MgHfN2 (magnesium hafnium nitride) in R-3m (at 7.5 gigapascals) was studied in SCAN0, where its atomic volume equals 11 Å³ per atom.

PbCl2F in I4/mmm was studied in PET-MAD-S 1.6 (machine-learned potential) (remark: doubtful: the cell and its end members may not have kept one structure), where its ΔH_mix relative to PbF3 (Fm-3m) and PbCl3 (Fm-3m) equals -2.611 meV atom⁻¹.

Within OFR2, CsNbO3 (cesium niobium oxide) in P4mm (remark: doubtful) is found to have a conduction-band effective mass of 0.50 m_0.

FeGa2Si (iron gallium silicide) in P6_3/mmc (in the unit cell of FeAl2Si) was studied in DFT-HSE06, where its calculated band gap E_g equals 0.0 eV.